Simulation summary

crystal  symmetry  functional  result
TiHg  No. 123  r²SCAN  interband ε2 (3 eV) 12; interband ε2 (5 eV) 19
Ti3PtN  Cmcm  r²SCAN  interband ε2 (0.5 eV) 71; interband ε2 (0.75 eV) 50; interband ε2 (1 eV) 37; interband ε2 (1.25 eV) 30; interband ε2 (1.5 eV) 28; interband ε2 (2 eV) 22
La2Rh4ZnP3  No. 115  r²SCAN  interband ε2 (3 eV) 15; interband ε2 (5 eV) 8.2
Pt7AuBi2Sb2  No. 139  r²SCAN  interband ε2 (3 eV) 12; interband ε2 (5 eV) 5.9